Within PET-OMAD-S (machine-learned potential), In$_4$Ga$_2$As$_3$PSb$_2$ (space group P1) is found to have an energy of formation of -0.17 eV/atom.
LaAuInGa$_2$ (space group Imm2) was studied in r2SCAN meta-GGA, where its energy of formation equals -0.68 eV/atom.
Pd$_6$Ge$_2$Si (space group P$\bar{6}$2m) was studied in MACE-MPA-0 (machine-learned potential), where its energy of formation equals -0.61 eV/atom.
HfZnIn$_2$ (space group P4/mmm) was studied in rMS-RPBEl, where its energy of formation equals -0.18 eV/atom.
Within HSE06 hybrid DFT, YAu$_2$Mg$_2$ (space group I4/mmm) is found to have an energy of formation of -0.64 eV/atom.
CaScCu$_2$Ge$_2$ (space group P$\bar{3}$m1) was studied in DFT-LDA, where its energy of formation equals -0.61 eV/atom.
Within PET-OMat-S (machine-learned potential), CaHfAu$_2$ (space group P4/mmm) is found to have an energy of formation of -0.61 eV/atom.
Within DFT (PBEsol), Tl2ThSnS4 (space group P2/m) is found to have an energy of formation of -1.00 eV/atom.
Within MACE-MPA-0 (machine-learned potential), CdHg$_3$Zn$_2$Se$_6$ (space group P1) is found to have an energy of formation of -0.44 eV/atom.
RbIrS$_2$ (space group R3m) was studied in DFT (PBEsol), where its energy of formation equals -0.75 eV/atom.
In$_3$Ga$_4$As$_7$ (space group R3m) was studied in vdW-DF-C09 (remark: doubtful: it includes the strain energy of another functional's geometry), where its energy of formation equals -0.23 eV/atom.
Within LAK, Pb$_3$Sn$_3$S$_2$Se$_4$ (space group P$\bar{3}$m1) (remark: doubtful: it includes the strain energy of another functional's geometry) is found to have an energy of formation of -0.52 eV/atom.